First-principles data

With vdW-DF, we obtain for Y2ScInN4 (Cmmm) a volume per atom of 14.1 Å3/atom.
Calculations on AlRh2Si (P4/mmm) with MACE-MPA-0 (machine-learned potential) yield a volume per atom of 13.2 Å3/atom.
Calculations on LuWO4 (Cmmm) with r²SCAN yield a volume per atom of 12.5 Å3/atom.
With GGA-PBEsol, we obtain for Hf3Ge3N8 (R-3m) a volume per atom of 11.6 Å3/atom.